| crystal | symmetry | system | functional | E_vac − E_CBM [eV] |
|---|---|---|---|---|
| Cs2PbSn2Te4 (010) surface | C2/m | slab thickness = 8.8 Å | optPBE-vdW | 3.62 |